Simulation summary

| compound | space group | method | remark | ΔE_mix vs. Immm Zr3B4 and Immm Mn3B4 [meV per atom] | VRH Poisson's ratio | polycrystalline P-wave velocity [km s⁻¹] | speed of sound (shear waves, polycrystal) [km s⁻¹] | θD^el [K] |
|---|---|---|---|---|---|---|---|---|
| ZrMn2B4 | Imm2 | DFT (PBEsol) | doubtful: it relaxed to a cell whose proportions differ from the given one's by over 8% | 141.7 | 0.294 | 7.598 | 4.102 | 651.2 |